| compound | space group | case | method | remark | result |
|---|---|---|---|---|---|
| TaTiN2 | P321 | - | HSE06 | - | density of states within about 0.4 eV of the Fermi energy 0.255 states/eV per atom |
| TaPSe | Immm | - | SG4 | - | density of states within about 0.4 eV of the Fermi energy 0.432 states/eV per atom |
| Ta8CoSi3 | P422 | - | PBEsol | - | density of states within about 0.4 eV of the Fermi energy 0.667 states/eV per atom; G_VRH 128.3 GPa; E_VRH 324.4 GPa; maximum zone-centre vibrational frequency of the computational cell 444.5 1/cm; mixing energy relative to Ta2Si and Ta2Co in the I4/mcm structure -26.45 meV/atom; VRH Poisson's ratio 0.264 |
| NbTaSi | I4/mmm | - | PBEsol | - | density of states within about 0.4 eV of the Fermi energy 0.551 states/eV per atom; maximum zone-centre vibrational frequency of the computational cell 391.3 1/cm |
| V3Ag2 | Fmmm | - | WC | - | density of states within about 0.4 eV of the Fermi energy 0.839 states/eV per atom |
| Zr3Te2S2Se2 | Cm | - | r2SCAN | - | density of states within about 0.4 eV of the Fermi energy 0.191 states/eV per atom |
| Mg3Y6Cu2Ni | Cmmm | -0.5% biaxial strain in the (010) plane | vdW-DF3-opt2 | - | density of states within about 0.4 eV of the Fermi energy 0.860 states/eV per atom |
| Ti3ZnN2 | P63/mmc | - | HISS | - | density of states within about 0.4 eV of the Fermi energy 0.324 states/eV per atom |
| Y6BiO12 | R-3 | - | rVV10 | - | density of states within about 0.4 eV of the Fermi energy 0.580 states/eV per atom |
| TaAu4 | I4/m | - | LAK | - | density of states within about 0.4 eV of the Fermi energy 0.633 states/eV per atom |
| Ti2NiPd5 | I4/mmm | - | LDA | - | density of states within about 0.4 eV of the Fermi energy 0.914 states/eV per atom |
| Sc3AlSi2 | Immm | - | PBEsol | - | density of states within about 0.4 eV of the Fermi energy 0.560 states/eV per atom |
| Hf3Pd3CuAu2In3 | Imm2 | - | LDA | - | density of states within about 0.4 eV of the Fermi energy 0.417 states/eV per atom |
| HfW2TiO8 | Cmmm | on the lattice of HfZr2TiO8 | v2-sregTM | - | density of states within about 0.4 eV of the Fermi energy 0.503 states/eV per atom |
| CrIr2 | C2/m | - | PBEsol | - | density of states within about 0.4 eV of the Fermi energy 1.001 states/eV per atom; G_VRH 199.2 GPa; E_VRH 498.0 GPa; maximum zone-centre vibrational frequency of the computational cell 248.2 1/cm; largest atomic spin magnetic moment 0.790 μB; VRH Poisson's ratio 0.250 |
| Ag8TeF6 | R-3 | - | MS1 | - | density of states within about 0.4 eV of the Fermi energy 0.156 states/eV per atom |
| Ta8AlGaGe2 | P422 | - | r2SCAN | - | density of states within about 0.4 eV of the Fermi energy 0.543 states/eV per atom |
| Al5InAs6 | P-31m | -2% uniaxial strain along [1-100] | HSE06 | - | density of states within about 0.4 eV of the Fermi energy 0.233 states/eV per atom; strain energy 2.471 meV/atom; axial stress under uniaxial loading (tensile positive) -2.091 GPa |
| AuSnSb | F-43m | - | r2SCAN | doubtful | density of states within about 0.4 eV of the Fermi energy 0.308 states/eV per atom |
| B2 MgSc | Pm-3m | - | TPSS | - | density of states within about 0.4 eV of the Fermi energy 1.096 states/eV per atom |
| Ga7AlN5As3 | P3m1 | -4.5% biaxial strain in the (0001) plane | SOGGA | - | density of states within about 0.4 eV of the Fermi energy 0.153 states/eV per atom; strain energy 49.25 meV/atom; mean in-plane stress (negative in compression) -12.19 GPa |
| Ga4AlP2Bi3 | Cm | - | r2SCAN | - | density of states within about 0.4 eV of the Fermi energy 0.041 states/eV per atom; maximum zone-centre vibrational frequency of the computational cell 396.5 1/cm |
| Pt2B | Pnnm | - | optPBE-vdW | - | density of states within about 0.4 eV of the Fermi energy 0.307 states/eV per atom |
| Y6Ge3Se2S | C2/m | - | r2SCAN+D3(BJ)-ATM | - | density of states within about 0.4 eV of the Fermi energy 0.218 states/eV per atom |